First-principles data

Crystal & System & Functional & Shortest bond length Ge-Ge [Å] & Longest bond length Ge-Ge [Å] & Bond length Ge-N (to the adsorbate) [Å] \\
\hline
clean (100) surface of germanium with p(2×2) ordering of buckled dimers & surface Ge atom (bonded to 3 Ge, and to N of the adsorbate; 0.6 Å below the adsorbate-free surface's top heavy atom; one of 2 alike) beside intact adsorbed SiH(NMe2)3, adsorbed at an areal density of 0.78/nm² & r²SCAN+rVV10 & 2.44 & 2.56 & 2.19 \\